Computed values

An Al atom (bonded to 4 O at 1.69 to 1.78 Å; 6.1 Å into the amorphous Al2O3 from the interface) in a stack of 1L WSe$_2$ covered by amorphous Al$_2$O$_3$ was studied in HSE06 on HSE06+D3(BJ) geometries (remark: one small model of the interface), where its ground-state intrinsic atomic orbital (IAO) charge on the aluminum atom equals 1.37 e.

An Al atom (bonded to 5 O at 1.79 to 1.98 Å; 5.5 Å into the amorphous Al2O3 from the interface) in a stack of non-crystalline Al$_2$O$_3$ layer over a non-crystalline InGa$_3$Zn$_2$O$_8$ underlayer was studied in HSE06 (remark: one small model of the interface), where its ground-state intrinsic atomic orbital (IAO) charge on the aluminum atom equals 1.31 e.

Within HSE06, an Al atom (bonded to 5 O at 1.77 to 1.96 Å; 5.3 Å into the amorphous Al2O3 from the interface) in a stack of non-crystalline Al$_2$O$_3$ layer over a non-crystalline In$_3$GaZn$_2$O$_8$ underlayer (remark: one small model of the interface) is found to have a ground-state intrinsic atomic orbital (IAO) charge on the aluminum atom of 1.32 e.

Within HSE06, an Al atom (bonded to 5 O at 1.79 to 2.19 Å; 1.7 Å from the defect's centre; 2.0 Å into the amorphous Al2O3 from the interface) at an O vacancy (charge +2; 0.3 Å into the amorphous Al2O3 from the interface) in a stack of amorphous HfO2 on amorphous Al2O3 (remark: one small model of the interface; includes a wider rearrangement of the stack; atoms move off their sites; the defect has rebonded away from its first site) is found to have a ground-state intrinsic atomic orbital (IAO) charge on the aluminum atom of 1.33 e.

Within HSE06, an Al atom (bonded to 3 O at 1.80 to 1.88 Å and 1 C at 1.99 Å; 3.1 Å from the defect's centre; 0.9 Å into the amorphous Al2O3 from the interface at the C face (000-1) of 4H-SiC) at a C dangling bond (backed by three Si) (charge 0; spin moment 1 μB; 1.1 Å into the 4H-SiC from the interface at the C face (000-1) of 4H-SiC) in a stack of Al2O3 on 4H-SiC(0001) (remark: one small model of the interface) is found to have a ground-state intrinsic atomic orbital (IAO) charge on the aluminum atom of 1.19 e.

An Al atom (bonded to 3 O at 1.79 to 1.84 Å and 1 Al at 2.62 Å; 1.5 Å from the defect's centre; 4.7 Å into the amorphous Al2O3 from the interface) at an O vacancy (charge 0; 5.2 Å into the amorphous Al2O3 from the interface) in a stack of amorphous ZrO2 on amorphous Al2O3 was studied in HSE06 (remark: one small model of the interface), where its ground-state intrinsic atomic orbital (IAO) charge on the aluminum atom equals 0.87 e.